Simulation summary

* ordered Mg0.5Zn0.5Se (space group P-4m2), Ge at the Mg position, ordered phase of the alloy: DD-RSH-CAM (remark: a charge may not be stable) transition level above valence band (+2/+1) 1.93 eV, transition level below conduction band (+2/+1) 1.82 eV, transition level above valence band (+1/0) 2.11 eV, transition level below conduction band (+1/0) 1.64 eV
* amorphous indium gallium oxide with an atomic In:Ga ratio of 1:5, Ga atom (bonded to 5 O; to 4 O without the defect; 2.54 Å from the defect) at interstitial H (charge -1; as a hydroxyl; nearest metals Ga at 2.3 Å, Ga at 2.5 Å, Ga at 2.6 Å, Ga at 2.7 Å and Ga at 2.9 Å): r2SCAN meta-GGA (remark: such values missed their lab check; a learned potential made the glass; metals trap two of the electrons, and in HSE06 such forms are almost never as stable as charge +1; includes a lasting rearrangement of the glass) quadrupole coupling C_Q of ⁷¹Ga 15.7 MHz, field-gradient asymmetry η 0.57
* HI_ad on the NiSi(111) facet terminated by both Ni and Si and already bearing O adatoms at an areal density of 13.0 nm⁻², 1.16 nm² of surface per periodic cell: rev-vdW-DF2 (remark: the surface itself rearranges; the layer rearranges into a lower form than its reference; the layer has a lower arrangement that the search missed; may include a further rebuilding of the surface) net Bader charge on the adsorbate 0.18 e, work function change on adsorption -0.53 eV, highest harmonic wavenumber of the adsorbate 2149 cm-1
* elementary step CH3CH2I* → CH3CHI* + H* on EtCp-covered Mo(110) (2.3 EtCp nm⁻²), 1.75 nm² of surface per periodic cell: harmonic transition-state theory on RPBE//rev-vdW-DF2 (remark: may be too fast, as any rise to the separated fragments isn't counted; a reactant or product has no intact minimum; further bonds break past the saddle; the reactant is unbound in this method, so this means little) log10 of the forward rate constant in s⁻¹ (200 °C) -3.3, log10 of the forward rate constant in s⁻¹ (300 °C) -0.6, log10 of the forward rate constant in s⁻¹ (400 °C) 1.3
* a-In–Ga–Zn–O with cation ratio In:Ga:Zn = 3:1:1, O atom (bonded to 3 In and 1 Ga; to 2 In and 1 Ga without the defect; 1.89 Å from the defect) at an O vacancy holding one H (charge -1; as H on metal; the missing O was bonded to 2 In and 1 Ga; nearest metals In at 2.0 Å, Ga at 2.2 Å, In at 2.3 Å, In at 3.4 Å and Ga at 3.6 Å): r2SCAN meta-GGA (remark: not checked against measurements; a learned potential made the glass; metals trap two of the electrons, and in HSE06 such forms are almost never as stable as charge +1; without the cell's charged background, about 0.2 eV higher per unit of positive charge; with the core hole its sign may differ) initial-state O 1s binding-energy shift (relative to its element's mean in the defect-free film) 0.07 eV, initial-state O 1s binding-energy shift (relative to the same atom without the defect) -0.01 eV
* clean α-quartz SiO2(0001), its surface capped by siloxane (Si-O-Si) bridges, band of the rock of CH3 bonded to Si (mixed with the antisymmetric Si-C stretch of CH3 bonded to Si; the 2nd highest in wavenumber of 3 such; 2 modes per cell) at the reacting site after the step SiMe3(NMe2) → SiMe3* + NMe2*, cell covering 1.4 square nanometres: r²SCAN+rVV10 (remark: not checked against measurements; the product may have lower forms) infrared intensity (per cell, field normal to the surface) 3.5 km/mol
* a-Ga2O3, Ga atom (bonded to 5 O; 4.00 Å from the defect) at interstitial H (charge +1; as a hydroxyl; nearest metals Ga at 2.4 Å, Ga at 2.5 Å, Ga at 2.7 Å, Ga at 3.0 Å and Ga at 3.5 Å): r2SCAN meta-GGA (remark: such values missed their lab check; a learned potential made the glass; includes a lasting rearrangement of the glass) quadrupole coupling C_Q of ⁷¹Ga -22.1 MHz, field-gradient asymmetry η 0.45
* reaction Ti(CH3)2Cp2(g) → TiC(s) + 7 C(s) + 4 CH4(g): r²SCAN+rVV10//rev-vdW-DF2 (remark: this method missed its lab check, putting depositions too far uphill) electronic reaction energy -5.50 eV, reaction free energy with each gas at 1 bar (200 °C) -7.28 eV, reaction free energy with each gas at 1 bar (300 °C) -7.62 eV, reaction free energy with each gas at 1 bar (400 °C) -7.93 eV
* Si dangling bond back-bonded to three C atoms near the interface of SiO2 on the polar faces of 4H-SiC (model 3), 0.6 Å into the 4H-SiC from interface 1, the Si face, (0001), of 4H-SiC against SiO2, total charge 0, reaction: Si• + HF → Si-F + H: r²SCAN+rVV10 (remark: one path at one site in one model; the released atom ends up bonded, not free; not checked against measurements) forward barrier 1.02 eV, reverse barrier 3.71 eV, reaction energy (final less initial state) -2.68 eV
* AlH(CH3)2 adsorbed on Al/Ni-terminated NiAl(110) precovered with 22.4 Ni per nm², 0.94 nm² cell: RPBE//rev-vdW-DF2 (remark: the same calculation in rev-vdW-DF2 missed its lab check on clean surfaces; the surface itself rearranges; the program warned about an electronic state; the layer rearranges into a higher form than its reference, and a lower one may exist; an adsorbed state may be short-lived; it may split as it lands) adsorption energy (negative if bound) -2.56 eV, change in adsorption energy from the clean surface (positive if weaker) -1.49 eV
* aqueous reaction [Ca(C2H4NO2)(H2O)5]+ + H2O ⇄ [Ca(C2H4NO2)(OH)(H2O)5] + H+, ligand, in any protonation state: glycinate: ωB97M-V/SMD//B3LYP-D4 with no outer waters and a literature proton hydration energy (remark: this method missed its lab check; the method's mean absolute error on like measurements is 4.1 log units) pKa at 25 °C 16.5, standard Gibbs energy of reaction at 25 °C 94.0 kJ/mol
* near-interface Ge_Ga in an a-Al2O3/a-InGa3Zn2O8 stack, 0.6 Å from interface 1 in a-InGa3Zn2O8, coordinated by 4 O: HSE06 hybrid DFT (remark: one site in one model; this method missed its lab check) isotropic Ge-73 hyperfine coupling of the atom with the most spin (charge state 0) -684.8 MHz
* amorphous In-Ga oxide (In:Ga = 2:1), O atom (neighbours In at 2.08 Å (which has 6 O), In at 2.11 Å (6 O), In at 2.14 Å (5 O), In at 2.32 Å (6 O)), defect-free, quenched sample 2, 1 eV broadening, energy scale calibrated to ZnO's measured peak: LAK with a full core hole on r²SCAN geometries (remark: not checked against measurements; a learned potential made the glass) peak cross-section of the O K-edge absorption (1st of 3 peaks) 0.99 Mb, peak cross-section of the O K-edge absorption (2nd of 3 peaks) 0.74 Mb, peak cross-section of the O K-edge absorption (3rd of 3 peaks) 0.82 Mb
* diamond(111), with one H on each top C atom, after replacing 13.7 H per nm² by Cl, removal of one surface atom as CCl2(g), simulation cell with a 0.88 nm² cross-section parallel to the surface: rev-vdW-DF2//r²SCAN+rVV10 (remark: not checked against measurements; an upper bound; its electronic state is in doubt; this coverage is unstable against its neighbours, or a lower structure was missed) removal energy (at the easiest site found, with any ligands taken from the surface) 3.76 eV
* cubic Y2O3 (space group Ia-3), Zr on Y's site next to interstitial H, charge 0, on the Y site with 6 O at 2.28 Å, atom: Y with 6 O at 2.23 to 2.43 Å and 1 H at 2.28 Å, 2.3 Å from the defect: r²SCAN ΔSCF (remark: such values missed their lab check, which had only other elements) core-level Y 3d binding-energy shift (relative to the same site in the perfect crystal) 0.05 eV, core-level Y 3d binding-energy shift (relative to the mean over Y's sites in the perfect crystal) 0.02 eV, initial-state part of the Y 3d shift (relative to the same site in the perfect crystal) 0.12 eV, final-state (screening) part of the Y 3d shift (relative to the same site in the perfect crystal) -0.07 eV
* aqueous-phase reaction in which the HO2⁻ anion oxidizes the Si-H bond of a SiH(SiH3)2-H cluster used to model silicon, 4 more waters included explicitly, 1 mol dm⁻³ etchant, oxidation proceeds stepwise: B3LYP-D4/C-PCM (remark: this method missed its lab check) Gibbs energy rise at 25 °C (between the two points that set ωB97M-V's barrier) 84.3 kJ/mol